Computed values

t-hafnium dioxide by GW (G₀W₀@PBE) -> calculated band gap 6.27 eV [measured: HfO2 (phase not stated): band gap = 5.8 eV]